[DFT (r2SCAN)] MoAlSi [P3212]: shear modulus = 132 GPa, elastic modulus (E) = 322 GPa
[r²SCAN+rVV10] GdIn7Se20 [P1]: shear modulus = 7 GPa, elastic modulus (E) = 20 GPa
[DFT (r2SCAN)] ScNiAl [Pnma]: shear modulus = 41 GPa, elastic modulus (E) = 111 GPa
[DFT (r2SCAN)] Ni3Ga3Al [Ia-3d]: shear modulus = 80 GPa, elastic modulus (E) = 205 GPa
[DFT (r2SCAN)] Sr2Pt2Al [P21/c]: shear modulus = 32 GPa, elastic modulus (E) = 84 GPa
[DFT (r2SCAN)] ScZrTe2 [P-3m1]: shear modulus = 49 GPa, elastic modulus (E) = 121 GPa
[DFT (r2SCAN)] SiSe2 [I-43m]: shear modulus = 11 GPa, elastic modulus (E) = 27 GPa
[DFT (r2SCAN)] Pd12Cu6Al [R-3]: shear modulus = 50 GPa, elastic modulus (E) = 136 GPa
[DFT (r2SCAN)] ZnAs2O4 (zinc metaarsenite) [P4_2/mbc]: shear modulus = 25 GPa, elastic modulus (E) = 65 GPa
[DFT (LDA)] Mo2RuB2 [P4/mbm]: shear modulus = 142 GPa, elastic modulus (E) = 375 GPa
[DFT (r2SCAN)] Lu3ZnPO3F2 [R-3m]: shear modulus = 68 GPa, elastic modulus (E) = 175 GPa
[DFT (r2SCAN)] La6TeO12 [R-3]: shear modulus = 54 GPa, elastic modulus (E) = 143 GPa
[r²SCAN+rVV10] HgZnGa2As2Se2 [Pm]: shear modulus = 31 GPa, elastic modulus (E) = 81 GPa
[DFT (r2SCAN)] ScMoGa6 [Cmmm]: shear modulus = 85 GPa, elastic modulus (E) = 205 GPa
[DFT (r2SCAN)] beta1-NiZn [P4/mmm]: shear modulus = 70.4 GPa, elastic modulus (E) = 186 GPa
[r²SCAN+rVV10] SiS [Cmcm]: shear modulus = 22 GPa, elastic modulus (E) = 54 GPa